formula; space group; method; remark; energy of formation [eV/atom]; measured
rubidium beryllium arsenide Rb4BeAs2; R-3m, No. 166; DFT (PBEsol); -; -0.37; -
Ti2SnN; R-3m; DFT-LDA; -; -1.35; -
Ga6PAs4Sb; P3m1, No. 156; HSE06 hybrid DFT; -; -0.40; -
bismuth chromium fluoride BiCrF6; R-3, No. 148; RPA@r2SCAN; -; -2.64; -
intermetallic Au4Sn3; I4/mmm, No. 139; BEEF-vdW; -; -0.05; -
Ti6GeSi; P-6m2, No. 187; DFT (PBEsol); -; -0.50; -
strontium calcium sulfide Sr3CaS4; Cmmm, No. 65; DFT-LDA; -; -2.31; -
PdLi2F3Br; Amm2, No. 38; DFT (PBEsol); -; -1.79; -
intermetallic MgLaSn; P6_3/mmc, No. 194; r2SCAN+SOC; -; -0.67; -
Be3Zn2Te5; R3m; r2SCAN meta-GGA; -; -0.48; -
intermetallic CoNi2AgAl4; P4/mmm, No. 123; SevenNet-0 (machine-learned potential); -; -0.48; -
KTlGeCl5Br; Imm2; rSCAN; doubtful: it includes the strain energy of another functional's geometry; -1.30; -
MgGeAsP; I212121; r2SCAN+D3(BJ); doubtful: it includes the strain energy of another functional's geometry; -0.37; -
Cd3S2Se; P6_3mc, No. 186; PET-MAD-S 1.6 (machine-learned potential); -; -0.80; -
Mg6Ga2N; Fm-3m; MS0; -; -0.28; -
Mg2Hg5STe6; R3m; PET-OMat-S (machine-learned potential); -; -0.36; -
RbHI2; I4/mcm; BEEF-vdW; -; -0.91; -
GaPO4 (gallium phosphate); I-4, No. 82; SevenNet-0 (machine-learned potential); -; -2.17; GaPO4 (trigonal, P3121): formation enthalpy = -1413 kJ/mol, or -2.441 eV/atom
W3TiC4; Cmm2; HSE06 hybrid DFT; -; -0.14; -
SrRaSTe; R3m, No. 160; rSCAN; -; -2.11; -
sodium cesium iodide Na4CsI5; Immm, No. 71; DFT (PBEsol); -; -1.43; -
intermetallic NiAuIn2; R3m, No. 160; OFR2; doubtful: it includes the strain energy of another functional's geometry; 0.08; -
Ge2S3Te; P3m1; r2SCAN+rVV10; -; -0.20; -
intermetallic SrMgAu2Al2; P-3m1, No. 164; r2SCAN meta-GGA; -; -0.64; -